First-principles data

According to MEAM (force field), TiNi2Al5 [I4/mmm, tetragonal] (remark: doubtful: it relaxed to a cell whose proportions differ from the given one's by over 8%) has a lowest q = 0 optical phonon frequency ν_opt (minus sign if imaginary) of 165.2 cm^-1. At the DFT-PBEsol level, the (10-10) surface of Mg2RhSi [P63/mmc] (10.8 Å film) shows a work function Φ of 3.7 eV. At the DFT-PBEsol level, a (11-20)-oriented MgCd2Sn2Se5 surface [R3m, rhombohedral] (4.1 Å slab) shows a mean NN distance of 2.611 Å, a film thickness t from the outermost nuclear positions of 2.988 Å and a minimum distance between any two atoms of 2.518 Å. According to hybrid DFT (HSE06), a (100)-oriented Y8FeGa2 surface [C2/m, monoclinic] (8.5 Å slab) has a theoretical band gap of 0.0 eV. At the WC level, a neutral missing bismuth atom (v_Bi) (next to 5 O) in AgBi2O3F [P21/m, monoclinic] (28-atom host supercell) shows a theoretical largest gap near E_F of 1.676 eV and a theoretical energy separation between the highest filled and lowest empty states of 0.000 eV. At the SevenNet-l3i5 (machine-learned potential) level, a lead dopant on an aluminum site (Pb_Al) (next to 6 Al, 2 Cu and 6 Ni) in CoNi3Cu2Al6 [Amm2, orthorhombic] (1/12 substitution) shows a substitution energy of 2.5 eV. According to vdW-DF3-opt2, a 2D sheet of ScOI [C2/m, monoclinic] (1 layer thick) has an electron affinity of 3.9 eV. According to SCAN+rVV10, Ti3Hf [Cmcm] has a theoretical band gap of 0.0 eV. According to HISS+SOC, a lead dopant on a germanium site (Pb_Ge) (next to 6 Te) in Sn2Ge4SeTe5 [Pm, monoclinic] (1/8 substitution) has a theoretical largest gap near E_F of 0.292 eV and a theoretical energy separation between the highest filled and lowest empty states of 0.292 eV. At the DFT (r2SCAN) level, a neutral H interstitial in LaRh2P2 [P3221] (30-atom cell) shows a largest displacement of a host atom of 0.397 Å. According to r2SCAN+D3(BJ), a phosphorus dopant on a selenium site (P_Se) (site 4 of 4) in HfZr2TaSe8 [C2/m, monoclinic] (1/16 substitution) has a DOS near E_F (about ±0.4 eV) of 0.297 states/eV per atom. According to hybrid DFT (HSE06), Mg2Ga [P63/mmc] has a DOS near E_F (about ±0.2 eV) of 0.340 states/eV per atom.